Within RPBE, Ir (fcc) Σ=5 symmetric tilt GB, GB plane (310), rotation axis [001] (remark: not checked against measurements) is found to have a work of separation of 4.09 J/m².